Computed values

Compound, Symmetry, System, Method, Remark, Workfunction [eV]
Nb8Pd, -, "slab cut parallel to the (001) plane, film thickness ~14 Å, {110}-oriented with respect to the parent cubic axes, Ta in place of the outermost Nb", PBEsol, -, 4.9
SrNi2Si, Pmmn, "(100) surface, 4.0 Å film", PBEsol, -, 3.5
tetragonal Pt8In (100) surface, I4/mmm, thickness t = 16.8 Å, HSE12s, -, 5.1
HfN, -, "slab cut parallel to the (11-20) plane, thickness ~8 Å, Mo replacing the outermost Hf atoms", PBEsol, -, 4.3
hexagonal TiZn3 (0001) surface, P6_3/mmc, thickness t = 6.4 Å, LDA, -, 4.5
rhombohedral In5Bi (10-10) surface, R32, thickness t = 6.6 Å, r2SCAN+SOC, "doubtful: the cells may differ in a second way, such as a distortion that only some of them made, so their differences needn't come from the stated change", 4.0
tetragonal Ti2Rh (110) surface, I4/mmm, thickness t = 4.3 Å, vdW-DF-cx, -, 3.8
monoclinic RuAsTe (001) surface, P2_1/c, thickness t = 5.9 Å, PBEsol, -, 4.8
rhombohedral BaLa2Pt (11-20) surface, R-3m, thickness t = 8.4 Å, r2SCAN, -, 2.6
hexagonal Ba3Sr3Ca (0001) surface, P6_3/m, thickness t = 10.3 Å, vdW-DF-cx, doubtful, 0.8
trigonal GaAl5 (10-10) surface, P-3m1, thickness t = 7.4 Å, HLE17, -, 4.9
Mo2Sb3, C2/m, "(100) surface, 11.8 Å film", HSE06, -, 5.0
TiMoAl4, Imma, "(001) surface, 12.1 Å film", LDA, -, 4.4
Sc2Co2Si, C2/c, "(100) surface, 12.7 Å film", TASK, -, 3.3
rhombohedral Mn3Co3Si2 (11-20) surface, R3m, thickness t = 5.9 Å, HSE06, -, 4.3
monoclinic Pd5Au (010) surface, C2/m, thickness t = 8.3 Å, HSE06, -, 4.6
tetragonal BaIr2BAs (100) surface, I4mm, thickness t = 11.9 Å, PBEsol, -, 3.8
cubic AgAl (001) surface, Fd-3m, thickness t = 4.0 Å, PBEsol, "doubtful: the k-mesh, or the interpolation on it, may be too coarse", 4.2
tetragonal CrAl (101) surface, P4/nmm, thickness t = 10.6 Å, LDA, -, 4.1
CaNi3Sb2, C2/m, "(100) surface, 21.3 Å film", TASK, -, 3.6
cubic MoMnAs (110) surface, F-43m, thickness t = 7.9 Å, r2SCAN+rVV10, -, 4.4
tetragonal TiIrCoAl (110) surface, P4mm, thickness t = 8.5 Å, HSE06, -, 4.8
orthorhombic NiBi (100) surface, Cmcm, thickness t = 3.7 Å, PBEsol, -, 4.3
tetragonal CaMgAu2 (110) surface, P4/mmm, thickness t = 12.1 Å, r2SCAN, -, 3.3